{"compound": "VHf3NbC5", "space_group": "Imm2", "system": "(010) surface, 4.5 Å film", "method": "MGGAC", "vacuum work function [eV]": 3.1}